DFT results

| formula | case | functional | remark | result |
|---|---|---|---|---|
| adsorbate-free Ir (111) facet | surface Ir atom (bonded to 9 Ir, and to N and Ti of the adsorbate; 0.2 Å above the adsorbate-free surface's top heavy atom; one of 2 alike) beside the adsorbed product of the step Ti(NMe2)4 → Ti(NMe2)3* + NMe2*, at a coverage of 0.98/nm² | RPBE ΔSCF on r²SCAN+rVV10 geometries | its lab check passed, but had no case like this; the product may have lower forms | core-level Ir 4f7/2 binding energy (from the Fermi level, calibrated to one measured line) 60.71 eV; core-level Ir 4f7/2 binding-energy shift (relative to the substrate's own line) -0.10 eV |
| hydroxylated α-Al2O3(0001), with 15.3 bridging OH per nm² | Ir atom (in a molecule with no bond to the surface; bonded to 6 O) of intact adsorbed Ir(acac)3, coverage 0.73 per nm² | HSE06 ΔSCF on r²SCAN+rVV10 geometries | its lab check passed, but had no case like this; its calibration, in a metal, may not carry over; less sure for a transition metal in a compound | core-level Ir 4f7/2 binding energy (from the vacuum level of the adsorbate-free surface, calibrated to one measured line) 66.83 eV |
| adsorbate-free Cu (111) facet | Ir atom (bonded to 5 C, and to 4 Cu of the surface) of intact adsorbed (1,3-cyclohexadiene)(methylcyclopentadienyl)iridium, at a coverage of 0.67/nm² | PBEsol ΔSCF on r²SCAN+rVV10 geometries | its lab check passed, but had no case like this; partly dissociated, with a bond stretched by over 18%; its calibration, in a metal, may not carry over; less sure for a transition metal in a compound | core-level Ir 4f7/2 binding energy (from the Fermi level, calibrated to one measured line) 60.56 eV |